First-principles data

r²SCAN run on Mg3Ru2PtSn3 (P-62m) finished: total DOS at the Fermi energy calculated with SOC = 0.42 per eV per atom
r2SCAN+U run on NaCoRhF6 (P312) finished: E_hull = 5 meV atom⁻¹, density ρ = 4.26 g cm⁻³
r²SCAN run on Ra2ScReO6 (Fm-3m) finished: small-sphere absorption in water over the 400–700 nm range = 0.83 μm²/μm³, small-sphere absorption in water over the 700–1350 nm range = 10 μm²/μm³
r2SCAN+U run on CuMnGaO4 (P4122) finished: pressure derivative of the band gap = 8.1 meV/GPa, calculated dE_g/d ln V = -1.45 eV, calculated volume deformation potential of the minimum direct band gap = -1.39 eV, volume scaling exponent of the magnetic moment = 0.91, incompressibility K = 178 GPa
r²SCAN run on La5NiZn4 (P4/mmm) finished: width of the photon-energy range with hyperbolic dispersion = 0.00 eV, absorptive part ε2 of the interband dielectric function averaged from 800 to 2500 nm = 35
HSE run on CaGd2B10O19 (C2) finished: calculated band gap Eg = 7.27 eV
r2SCAN shifted to the HSE06 gap run on LiCuGa2Se4 (I-42m) finished: RI at 589 nm (polarization ⊥ c) = 2.76, nc(589 nm) = 3.03
r²SCAN run on U2Co3Si5 (Ibam) finished: g(EF) = 0.36 per eV per atom
r²SCAN run on Rb3KMo2O8 (P-3m1) finished: magnitude of CQ(Mo) = 2.09 MHz, frequency of the uppermost Mo NQR line = 0.626 MHz
r2SCAN+rVV10 run on La4ThP5 (I4/m) finished: La 5d contribution to N(EF) in states per eV per La atom = 0.32, La 4f contribution to N(EF) in states per eV per La atom = 0.039, Th 6d contribution to N(EF) in states per eV per Th atom = 0.30, Th 5f contribution to N(EF) in states per eV per Th atom = 0.12, P 3p contribution to N(EF) in states per eV per P atom = 0.063
r2SCAN+rVV10 shifted to the HSE06 gap run on BaGa2As2 (P2/m) finished: long-wavelength index of refraction = 3.52, ε∞ = 12.4, 589 nm refractive index = 4.40, static electronic birefringence = 0.133, optical birefringence at 589 nm = 0.326, optical absorption edge at 1 μm⁻¹ (direct transitions only) = 0.95 eV
r2SCAN+rVV10 run on K2HfCl6 (P21/c) finished: volume per atom = 27.3 A^3/atom
r2SCAN+U run on Sr4Mn3Ge3O15 (P63/m) finished: Mn local moment = 3.20 μB
r²SCAN run on MgGa2TeO6 (C2/c) finished: electron band mass = 0.99 m0
r²SCAN run on Ba3Pd2Au2Ge4 (Immm) finished: interband ε2 at 3 eV = 7.0, interband ε2 at 5 eV = 6.5
r2SCAN+rVV10 run on Y3InSe2 (Immm) (remark: metallic, and in good metals electrons carry most of the heat) finished: ratio of bulk modulus to shear modulus = 1.68, longitudinal wave velocity = 4.67 km/s, transverse sound velocity = 2.69 km/s, average acoustic velocity = 2.99 km/s, θ_Debye = 302 K, minimum lattice thermal conductivity = 0.64 W m⁻¹ K⁻¹